Simulation summary

Crystal & Space group & Functional & Result \\
\hline
SrLa$_2$Ni$_4$Ga$_2$ & C2/m & r²SCAN & formation energy per atom -0.42 eV per atom \\
TaCoRuSn & F-43m & r²SCAN & magnitude of the Co spin magnetic moment with spin-orbit coupling 1.65 μ_B; magnitude of the Ru spin magnetic moment with spin-orbit coupling 0.32 μ_B; net spin moment with SOC 2.00 μB per formula unit \\
Hf2CuSb3 & P-4m2 & r²SCAN & G 50.3 GPa; Young modulus 129 GPa; transverse contraction ratio 0.29; mass density 10 g/cm³; bulk modulus under hydrostatic loading 101 GPa; elastic anisotropy (universal index) 0.53 \\
Cs2NaGa3F12 & R-3m & r²SCAN & distance between the nearest gallium and fluorine atoms 1.83 Å; distance between the nearest sodium and fluorine atoms 2.27 Å; distance between the nearest cesium and fluorine atoms 3.07 Å \\
VW & Cmmm & r²SCAN & Re ε$_r$ at 633 nm wavelength -1.4; ε$_2$ at 633 nm 25 \\
Fr3MnH6 & Fm-3m, No. 225 & r²SCAN & ε$_2$^inter(0.5 eV) 10; ε$_2$^inter(0.75 eV) 3.3; ε$_2$^inter(1 eV) 0.00; ε$_2$^inter(1.25 eV) 0.03; ε$_2$^inter(1.5 eV) 0.06; ε$_2$^inter(2 eV) 0.53 \\
Ca$_2$Mg$_3$Ag$_2$ & C2/m & r²SCAN & electric field gradient (EFG) V$_{zz}$ at calcium nuclei -1.21 ×10²¹ V/m²; EFG asymmetry (Ca) 0.80; Ca NQCC (absolute value) 1.20 MHz; highest ν$_{NQR}$(Ca) 0.239 MHz; electric field gradient (EFG) V$_{zz}$ at silver nuclei 5.62 ×10²¹ V/m²; EFG asymmetry (Ag) 0.46 \\
ScTiCo & P4/nmm & r²SCAN & free-carrier plasma energy without interband screening 3.28 eV; lowest principal unscreened plasma frequency 3.06 eV; ħω of the lowest plasmon 14.07 eV; absorptance averaged over the solar spectrum in the opaque limit 47 %; T$_{vis}$ of a 10 nm film 29 %; hyperbolic window width 0.00 eV \\
Ag3PdF6 & P21/c & r²SCAN & Pugh's ratio B/G 7.24; longitudinal elastic wave velocity (v$_l$) 3.47 km/s; transverse wave speed c$_T$ 1.19 km/s; average sound speed v$_{avg}$ 1.35 km/s; Debye temp. 165 K; minimum lattice thermal conductivity 0.55 W/mK \\
WO(SO$_4$)$_2$ & P2$_1$/c & r2SCAN+rVV10 & electron occupation of the 5d subshell per tungsten atom 3.2; band center ε_5d − E$_{VBM}$ of occupied W states -4.40 eV; electron occupation of the 3p subshell per sulfur atom 1.2; band center ε_3p − E$_{VBM}$ of occupied S states -6.17 eV; electron occupation of the 2p subshell per oxygen atom 4.7; band center ε_2p − E$_{VBM}$ of occupied O states -2.96 eV \\
BaLaZrN$_3$ & P2$_1$/m & r2SCAN shifted to the HSE06 gap & computed E$_{onset}$ − E$_g$ 0.21 eV; direct optical absorption onset E$_{onset}$ at 10 μm⁻¹ 2.50 eV; 589 nm absorption coefficient due to k-conserving transitions 3.8 per μm; photovoltaic efficiency limit of a 0.5 μm film from direct optical transitions 21.6 % \\
Ti$_3$WIr$_2$ & Cmmm & r²SCAN & ρλ product along the least favorable axis 30.3 ×10⁻¹⁶ Ω m² \\
ScTaRu2 & P4/mmm & r²SCAN & ε$_2$^inter(0.5 eV) 17; ε$_2$^inter(0.75 eV) 22; ε$_2$^inter(1 eV) 22; ε$_2$^inter(1.25 eV) 23; ε$_2$^inter(1.5 eV) 22; ε$_2$^inter(2 eV) 28 \\
Pd$_3$Sn$_4$ & C2/m & r²SCAN & density of states at the Fermi level with spin-orbit coupling 0.32 per eV per atom \\
TiTaAuC & R3m & r²SCAN & reflectance at 450 nm 50 %; reflectance at 550 nm 49 %; reflectance at 633 nm 57 %; reflectance at 650 nm 57 % \\
La6Co13In & I4/mcm & r²SCAN & average volume per atom 19.1 Å³ per atom \\
Ni15SnGe4 & P4/mmm & r²SCAN & density of states at the Fermi level with spin-orbit coupling 0.47 per eV per atom \\
Tl$_2$FeSnF$_6$ & Pmmn & r2SCAN+U & magnitude of the Fe spin magnetic moment with spin-orbit coupling 3.44 μ_B \\
La$_2$YZrO & P4/mmm & r2SCAN+rVV10 & computed energy gap 0.00 eV \\
Cs$_2$La$_2$HfS$_6$ & C2/m & r2SCAN+rVV10 & electric field gradient (EFG) V$_{zz}$ at cesium nuclei -12.1 ×10²¹ V/m²; EFG asymmetry (Cs) 0.17; Cs NQCC (absolute value) 1.00 MHz; highest ν$_{NQR}$(Cs) 0.214 MHz; electric field gradient (EFG) V$_{zz}$ at lanthanum nuclei 7.77 ×10²¹ V/m²; EFG asymmetry (La) 0.03 \\
Sc$_3$AlGe$_2$ & Immm & r²SCAN & free-carrier plasma energy without interband screening 3.17 eV; lowest principal unscreened plasma frequency 2.11 eV; ħω of the lowest plasmon 15.74 eV; absorptance averaged over the solar spectrum in the opaque limit 52 %; T$_{vis}$ of a 10 nm film 33 %; hyperbolic window width 0.00 eV \\
CsTiSe$_3$ & P-1 & r2SCAN+rVV10 & distance between the nearest titanium and selenium atoms 2.40 Å; d$_{NN}$(Se–Se) 2.43 Å; distance between the nearest cesium and selenium atoms 3.59 Å \\
LaRh$_3$Pd$_2$ & P6/mmm & r²SCAN & electron occupation of the 4d subshell per palladium atom 9.2; occupied Pd 4d band center relative to the Fermi level -3.17 eV \\
NaLiInBr$_3$ & P2$_1$/m & r2SCAN+rVV10 & average electron effective mass 0.62 m_0 \\